{"formula": "Nb3TeSe8", "sg": "C2/m", "xc": "r2SCAN+D3(BJ)", "average nearest-neighbor distance around Te (CN = 4) [angstrom]": 2.700, "average nearest-neighbor distance around Nb (CN = 4) [angstrom]": 2.588}
{"formula": "MgCd3Te3Se", "sg": "Pm", "xc": "r²SCAN", "average nearest-neighbor distance around Te (CN = 4) [angstrom]": 2.817}
{"formula": "MgCd4Te2S3", "sg": "Cm", "xc": "r²SCAN", "average nearest-neighbor distance around Te (CN = 4) [angstrom]": 2.798, "average nearest-neighbor distance around S (CN = 4) [angstrom]": 2.555}
{"formula": "Zn3Te2O", "sg": "Cmc21", "xc": "r²SCAN", "average nearest-neighbor distance around Te (CN = 4) [angstrom]": 2.659}
{"formula": "Mg3Zn3S2Te3Se", "sg": "Cm", "xc": "r²SCAN", "average nearest-neighbor distance around Te (CN = 4) [angstrom]": 2.715, "average nearest-neighbor distance around Se (CN = 4) [angstrom]": 2.525}
{"formula": "Cd2Hg4Te3SSe2", "sg": "P1", "xc": "r²SCAN", "average nearest-neighbor distance around Te (CN = 4) [angstrom]": 2.832}
{"formula": "MgCdZnTeSe2", "sg": "Pm", "xc": "r²SCAN", "average nearest-neighbor distance around Te (CN = 4) [angstrom]": 2.711, "average nearest-neighbor distance around Se (CN = 4) [angstrom]": 2.594}
{"formula": "MgCdTeS", "sg": "Pm", "xc": "r²SCAN", "average nearest-neighbor distance around Te (CN = 4) [angstrom]": 2.828, "average nearest-neighbor distance around S (CN = 4) [angstrom]": 2.544}
{"formula": "Au2Ga2Te3Se", "sg": "C2", "xc": "r²SCAN", "average nearest-neighbor distance around Te (CN = 4) [angstrom]": 2.682, "average nearest-neighbor distance around Se (CN = 4) [angstrom]": 2.566}
{"formula": "AgCuZnSiTeSe3", "sg": "P1", "xc": "HSE06", "average nearest-neighbor distance around Te (CN = 4) [angstrom]": 2.621}
{"formula": "CuHg2GaTe3S", "sg": "Cm", "xc": "r²SCAN", "average nearest-neighbor distance around Te (CN = 4) [angstrom]": 2.727, "average nearest-neighbor distance around S (CN = 4) [angstrom]": 2.467}
{"formula": "Cd8S2Te3Se3", "sg": "P1", "xc": "HSE06", "average nearest-neighbor distance around Te (CN = 4) [angstrom]": 2.826}
{"formula": "Cd2Mg2STeSe2", "sg": "Amm2", "xc": "r²SCAN", "average nearest-neighbor distance around Te (CN = 4) [angstrom]": 2.749}
{"formula": "AgCuGa2TeS3", "sg": "Cm", "xc": "r²SCAN", "average nearest-neighbor distance around Te (CN = 4) [angstrom]": 2.648, "average nearest-neighbor distance around S (CN = 4) [angstrom]": 2.370}
{"formula": "MgZnCd2Te3Se", "sg": "Cm", "xc": "r²SCAN", "average nearest-neighbor distance around Te (CN = 4) [angstrom]": 2.771, "average nearest-neighbor distance around Se (CN = 4) [angstrom]": 2.627}
{"formula": "Cd2HgSeTeS", "sg": "C2", "xc": "HSE06", "average nearest-neighbor distance around Te (CN = 4) [angstrom]": 2.816, "average nearest-neighbor distance around S (CN = 4) [angstrom]": 2.573}
{"formula": "AgCuZnSiTe2Se2", "sg": "P1", "xc": "HSE06", "average nearest-neighbor distance around Te (CN = 4) [angstrom]": 2.639}
{"formula": "Be2TeSe", "sg": "Cmmm", "xc": "r²SCAN", "average nearest-neighbor distance around Te (CN = 4) [angstrom]": 2.441}
{"formula": "MgHg2ZnTe2S2", "sg": "Fmm2", "xc": "HSE06", "average nearest-neighbor distance around Te (CN = 4) [angstrom]": 2.745}
{"formula": "Sn2Bi2Te4S", "sg": "Cm", "xc": "r²SCAN", "average nearest-neighbor distance around Te (CN = 4) [angstrom]": 3.116, "average nearest-neighbor distance around S (CN = 4) [angstrom]": 2.921}
{"formula": "Mg2Hg4TeSe5", "sg": "Cm", "xc": "HSE06", "average nearest-neighbor distance around Te (CN = 4) [angstrom]": 2.783, "average nearest-neighbor distance around Se (CN = 4) [angstrom]": 2.653}